Ga6ScY2 (space group P6/mmm, hexagonal)
functional: r2SCAN
yttrium 4d density of states at the Fermi energy per eV per yttrium atom: 0.68
scandium 3d density of states at the Fermi energy per eV per scandium atom: 0.88
gallium 4s density of states at the Fermi energy per eV per gallium atom: 0.013
gallium 4p density of states at the Fermi energy per eV per gallium atom: 0.17

C9H16B10O (space group P-1, triclinic)
functional: r2SCAN
bandgap (r2SCAN, SOC not included): 4.01 eV

F7Mn6O5 (space group C2, monoclinic)
functional: r²SCAN+U
stiffness coefficient c44: 46.8 GPa
stiffness coefficient c55: 56.8 GPa
stiffness coefficient c66: 39.7 GPa
stiffness coefficient c15: 6.1 GPa
stiffness coefficient c25: 47.7 GPa
stiffness coefficient c35: 27.8 GPa

Ca8GaGe2 (space group C2/m, monoclinic)
functional: r2SCAN
B0: 28 GPa

Ca2Ir4AlGe3 (space group P-4m2)
functional: r2SCAN
real part of the dielectric function at 633 nm: -2.4
imaginary part of the dielectric function at 633 nm: 17

H27N8Na2P3 (space group P21/m, monoclinic)
functional: r²SCAN+rVV10 shifted to the HSE06 gap
RI at 589 nm (18° from the c axis): 1.71
real part of the refractive index at 589 nm with the electric field 23° off the a axis: 1.77
refractive index along the b axis at 589 nm: 1.93

B6BaPd12 (space group R-3m, rhombohedral)
functional: r2SCAN
barium 5d density of states at the Fermi energy per eV per barium atom: 0.20
palladium 4d density of states at the Fermi energy per eV per palladium atom: 0.24
boron 2p density of states at the Fermi energy per eV per boron atom: 0.39

Ir5MnZr6 (space group Cmmm, orthorhombic)
functional: r2SCAN
average Bader charge of Zr: 1.61 e
average Bader charge of Mn: -0.36 e
average Bader charge of Ir: -1.86 e